Simulation summary

formula & space group & system & lab value & theory & result \\
\hline
PrPt & Pnma & - & - & r2SCAN+rVV10 & ρ$_{calc}$ 11.50 g/cm^3; energy relative to the most stable decomposition products -95 meV/atom; density of states at the Fermi energy 0.52 per eV per atom \\
Ca$_4$YO(BO$_3$)$_3$ (yttrium calcium oxyborate) & Cm, monoclinic & - & density = 3.269 g/cm³ & r2SCAN & ρ$_{calc}$ 3.29 g/cm^3; energy relative to the most stable decomposition products 2 meV/atom; cohesive energy E$_c$ 6.54 eV/atom \\
AcAu2 & P6/mmm & - & - & PBE & ρ$_{calc}$ 12.86 g/cm^3; energy relative to the most stable decomposition products -91 meV/atom; cohesive energy E$_c$ 4.11 eV/atom; density of states at the Fermi energy 0.58 per eV per atom \\
Be$_2$CuFe & P4/mmm, tetragonal & no spin & - & r2SCAN & ρ$_{calc}$ 6.27 g/cm^3; cohesive energy E$_c$ 4.00 eV/atom; density of states at the Fermi energy 0.734 per eV per atom \\
Pb2CuIn3S7 & P1 & no spin & - & r2SCAN & ρ$_{calc}$ 6.00 g/cm^3; cohesive energy E$_c$ 3.52 eV/atom \\
NbTiB$_4$ & Immm, orthorhombic & - & - & r2SCAN & ρ$_{calc}$ 5.73 g/cm^3; energy relative to the most stable decomposition products -5 meV/atom; cohesive energy E$_c$ 6.91 eV/atom; density of states at the Fermi energy 0.23 per eV per atom \\
LiAlCl$_4$ (lithium tetrachloroaluminate) & I-4, tetragonal & - & - & r2SCAN & ρ$_{calc}$ 1.81 g/cm^3; energy relative to the most stable decomposition products -30 meV/atom; cohesive energy E$_c$ 3.63 eV/atom \\
BaIn3Sn & I4mm & - & - & PBEsol & ρ$_{calc}$ 6.61 g/cm^3; density of states at the Fermi energy 0.30 per eV per atom \\
Mg$_5$Ba & P6/mmm, hexagonal & - & - & r2SCAN & ρ$_{calc}$ 2.45 g/cm^3; energy relative to the most stable decomposition products 8 meV/atom; cohesive energy E$_c$ 1.84 eV/atom; density of states at the Fermi energy 0.56 per eV per atom \\
Li2AlGe & Fm-3m & - & - & r2SCAN & ρ$_{calc}$ 3.12 g/cm^3; cohesive energy E$_c$ 2.82 eV/atom; density of states at the Fermi energy 0.19 per eV per atom \\
Cs3YF6 & I4/mmm & - & - & r2SCAN+rVV10 & ρ$_{calc}$ 4.10 g/cm^3; energy relative to the most stable decomposition products 95 meV/atom; cohesive energy E$_c$ 4.73 eV/atom \\
Y$_2$AsI$_2$ & P-3m1, trigonal & - & - & r2SCAN+rVV10 & ρ$_{calc}$ 5.33 g/cm^3; energy relative to the most stable decomposition products -93 meV/atom; cohesive energy E$_c$ 4.66 eV/atom; density of states at the Fermi energy 0.29 per eV per atom \\
cubic nickel diphosphide & Pa-3, cubic & - & density = 4.7 g/cm³ (pyrite) & r2SCAN+rVV10 & ρ$_{calc}$ 5.01 g/cm^3; cohesive energy E$_c$ 4.45 eV/atom; density of states at the Fermi energy 0.056 per eV per atom \\
CdBa$_5$Sb$_2$ & I4/mcm, tetragonal & - & - & r2SCAN+rVV10 & ρ$_{calc}$ 5.44 g/cm^3; energy relative to the most stable decomposition products 54 meV/atom; cohesive energy E$_c$ 3.13 eV/atom; density of states at the Fermi energy 0.46 per eV per atom \\
ZrTiN2 & R-3m & - & - & r2SCAN & ρ$_{calc}$ 6.42 g/cm^3; energy relative to the most stable decomposition products 51 meV/atom; density of states at the Fermi energy 0.40 per eV per atom \\
trigonal barium disilicide & - & - & density = 4.26 g/cm³ (high-pressure form, EuGe2 type) & r2SCAN+rVV10 & ρ$_{calc}$ 4.25 g/cm^3; energy relative to the most stable decomposition products 12 meV/atom; cohesive energy E$_c$ 4.41 eV/atom; density of states at the Fermi energy 0.28 per eV per atom \\
SmAuSb2 & P4/nmm & - & - & r2SCAN+rVV10 & ρ$_{calc}$ 9.98 g/cm^3; energy relative to the most stable decomposition products 43 meV/atom; density of states at the Fermi energy 0.27 per eV per atom \\
Sn$_3$BiAgTe$_5$ & R3m, rhombohedral & - & - & r2SCAN+rVV10 & ρ$_{calc}$ 7.06 g/cm^3; energy relative to the most stable decomposition products 16 meV/atom; cohesive energy E$_c$ 3.10 eV/atom \\
K3Ag2Cl5 & Imm2 & - & - & r2SCAN+rVV10 & ρ$_{calc}$ 3.24 g/cm^3; cohesive energy E$_c$ 3.18 eV/atom \\
SnWO4 & P21/c & - & - & r2SCAN & ρ$_{calc}$ 6.94 g/cm^3; cohesive energy E$_c$ 5.76 eV/atom \\
Pb$_2$NaKO$_3$ & C2, monoclinic & - & - & r2SCAN & ρ$_{calc}$ 6.40 g/cm^3; cohesive energy E$_c$ 3.68 eV/atom \\
Li2Cu2CoO5 & C2/m & - & - & PBEsol & ρ$_{calc}$ 5.33 g/cm^3; density of states at the Fermi energy 0.34 per eV per atom \\
Zn$_4$SbPI$_2$ & I-4, tetragonal & - & - & r2SCAN & ρ$_{calc}$ 4.89 g/cm^3; energy relative to the most stable decomposition products 17 meV/atom; cohesive energy E$_c$ 2.15 eV/atom \\
BiKCs$_2$Cl$_6$ & R-3, rhombohedral & - & - & r2SCAN+rVV10 & ρ$_{calc}$ 3.49 g/cm^3; energy relative to the most stable decomposition products 11 meV/atom; cohesive energy E$_c$ 3.24 eV/atom \\
Hg2AuSbF6 & P312 & - & - & r2SCAN+rVV10 & ρ$_{calc}$ 8.96 g/cm^3; cohesive energy E$_c$ 3.13 eV/atom; density of states at the Fermi energy 0.07 per eV per atom \\
PtBrCl$_2$ & C2/m, monoclinic & - & - & r2SCAN+rVV10 & ρ$_{calc}$ 5.88 g/cm^3; energy relative to the most stable decomposition products 73 meV/atom; cohesive energy E$_c$ 3.02 eV/atom \\
VLiCs$_2$O$_4$ & Cmc2$_1$, orthorhombic & - & - & r2SCAN+rVV10 & ρ$_{calc}$ 4.38 g/cm^3; energy relative to the most stable decomposition products -27 meV/atom; cohesive energy E$_c$ 4.93 eV/atom \\
VGaAl2 & I4/mmm & - & - & r2SCAN & ρ$_{calc}$ 5.03 g/cm^3; energy relative to the most stable decomposition products -8 meV/atom; cohesive energy E$_c$ 3.98 eV/atom; density of states at the Fermi energy 0.13 per eV per atom \\
CuPmOSe & P4/nmm, tetragonal & - & - & r2SCAN & ρ$_{calc}$ 7.32 g/cm^3; energy relative to the most stable decomposition products -10 meV/atom \\
MnBe2Al2 & P-1 & - & - & r2SCAN & ρ$_{calc}$ 3.26 g/cm^3; energy relative to the most stable decomposition products 286 meV/atom; cohesive energy E$_c$ 3.51 eV/atom; density of states at the Fermi energy 0.34 per eV per atom \\
CO$_3$Cl$_2$ & Amm2, orthorhombic & - & - & optB86b-vdW & ρ$_{calc}$ 1.74 g/cm^3; energy relative to the most stable decomposition products 171 meV/atom \\
pyrochlore lutetium pyrogermanate & Fd-3m, cubic & - & - & r2SCAN & ρ$_{calc}$ 8.53 g/cm^3; energy relative to the most stable decomposition products -41 meV/atom; cohesive energy E$_c$ 6.14 eV/atom \\